With HSE06, we obtain for near-interfacial V_O defect containing 2 added H atoms, a-HfO2 on a-InGaZn4O7 (distance from interface 1 into the amorphous InGaZn4O7: 0.6 Å) (remark: one site in one model; a nearby site is lower; a lower state of another sort isn't counted; includes a wider rearrangement of the stack; a lower structure may be missing; not checked against measurements) an E_b relative to 2 free H atoms (positive if bound), at fixed charge q = +2 of 5.18 eV and a total binding energy with respect to 2 isolated H atoms (positive = stable), Fermi level at the a-InGaZn4O7 conduction band edge of 5.18 eV.
With HSE06, we obtain for near-interfacial V_O defect containing 2 added H atoms, a-Al2O3 on a-InGaZn4O7 (distance from interface 2 into the amorphous InGaZn4O7: 0.2 Å) (remark: one site in one model; a lower structure may be missing; the passivant doesn't stay bonded at the defect; includes a wider rearrangement of the stack; not checked against measurements) a binding energy of 2 H relative to free atoms (positive = bound), with the Fermi level at the valence band maximum of amorphous InGaZn4O7 of 10.38 eV and a −ΔE for the capture of 2 free H atoms, E_F at midgap of a-InGaZn4O7 of 7.91 eV.
Calculations on near-interfacial V_In defect containing 2 added H atoms, a-HfO2 on a-In3GaZn2O8 (distance from interface 1 into the amorphous In3GaZn2O8: 3.2 Å) with HISS (remark: one site in one model; includes a wider rearrangement of the stack; not checked against measurements) yield an E_b relative to 2 free H atoms (positive if bound), at fixed charge q = 0 of 8.58 eV.
Calculations on an O vacancy with added 2 H near the interface of amorphous SiO2 on amorphous InGaZnO4 (1.6 Å into the amorphous SiO2 from interface 1) with HISS (remark: one site in one model; includes a wider rearrangement of the stack; not checked against measurements) yield an E_b relative to 2 free H atoms (positive if bound), at fixed charge q = 0 of 5.21 eV.
Calculations on an O vacancy with 2 added H atoms near the amorphous Al2O3/bixbyite In2O3(001) interface (depth into In2O3 (bixbyite) from interface 1: 4.7 Å) with HSE06 (remark: one site in one model; the passivant doesn't stay bonded at the defect; not checked against measurements) yield a binding energy (positive if bound) relative to 2 free H atoms (Fermi level at the VBM of bixbyite In2O3) of 9.19 eV and a binding energy (positive if bound) relative to 2 free H atoms (Fermi level at mid-gap of bixbyite In2O3) of 6.59 eV.
Calculations on near-interfacial V_O defect containing 2 added H atoms, a-Al2O3 on a-InGa3Zn2O8 (distance from interface 2 into the amorphous InGa3Zn2O8: 0.8 Å) with HISS (remark: one site in one model; a lower structure may be missing; an unsure charge correction; not checked against measurements) yield an E_b relative to 2 free H atoms (positive if bound), at fixed charge q = +2 of 4.94 eV and a total binding energy with respect to 2 isolated H atoms (positive = stable), Fermi level at the a-InGa3Zn2O8 conduction band edge of 4.94 eV.
With r2SCAN, we obtain for an O vacancy with added 2 H near the interface of orthorhombic Hf0.5Zr0.5O2(100) on amorphous SiO2 (in o-Hf0.5Zr0.5O2, 0.3 Å away from interface 1) (remark: one site in one model; the passivant doesn't stay bonded at the defect; not checked against measurements) a binding energy (positive if bound) relative to 2 free H atoms (Fermi level at the VBM of orthorhombic Hf0.5Zr0.5O2) of 9.02 eV.
Calculations on an O vacancy with added 2 H near the interface of amorphous Al2O3 on amorphous InGaZnO4 (1.2 Å into the amorphous Al2O3 from interface 1) with r2SCAN (remark: one site in one model; includes a wider rearrangement of the stack; a lower structure may be missing; the passivant doesn't stay bonded at the defect; its depth differs with its charge; not checked against measurements) yield an E_b relative to 2 free H atoms (positive if bound), at fixed charge q = +2 of 4.62 eV.
With r2SCAN, we obtain for near-interfacial V_O defect containing 2 added H atoms, a-HfO2 on a-InGa3Zn2O8 (distance from interface 1 into the amorphous HfO2: 1.0 Å) (remark: one site in one model; not checked against measurements) an E_b relative to 2 free H atoms (positive if bound), at fixed charge q = 0 of 6.45 eV.
Calculations on an O vacancy with added 2 H near the interface of amorphous Al2O3 on amorphous In3GaZn2O8 (2.6 Å into the amorphous In3GaZn2O8 from interface 1) with HSE06 (remark: one site in one model; the defect moves or rebonds away from this site; a lower structure may be missing; the passivant doesn't stay bonded at the defect; includes a wider rearrangement of the stack; not checked against measurements) yield an E_b relative to 2 free H atoms (positive if bound), at fixed charge q = +2 of 5.85 eV.
Calculations on an O vacancy with added 2 H near the interface of SiO2 on the polar faces of 4H-SiC (d = 0.9 Å into a-SiO2 from interface 1, 4H-SiC(0001) Si face / a-SiO2) with r2SCAN (remark: one site in one model; not checked against measurements) yield an E_b relative to 2 free H atoms (positive if bound), at fixed charge q = +1 of 4.63 eV, an E_b relative to 2 free H atoms (positive if bound), at fixed charge q = 0 of 4.74 eV, a binding energy (positive if bound) relative to 2 free H atoms (Fermi level at mid-gap of 4H-SiC) of 4.74 eV and a binding energy (positive if bound) relative to 2 free H atoms (Fermi level at the CBM of 4H-SiC) of 4.74 eV.
Calculations on near-interfacial V_O defect containing 2 added H atoms, a-HfO2 on a-In2O3 (distance from interface 1 into the amorphous HfO2: 5.4 Å) with HSE06 (remark: one site in one model; a nearby site is lower; a lower state of another sort isn't counted; a lower structure may be missing; the passivant doesn't stay bonded at the defect; not checked against measurements) yield a binding energy of 2 H relative to free atoms (positive = bound), with the Fermi level at the valence band maximum of amorphous In2O3 of 10.30 eV, a −ΔE for the capture of 2 free H atoms, E_F at midgap of a-In2O3 of 8.26 eV and a total binding energy with respect to 2 isolated H atoms (positive = stable), Fermi level at the a-In2O3 conduction band edge of 6.22 eV.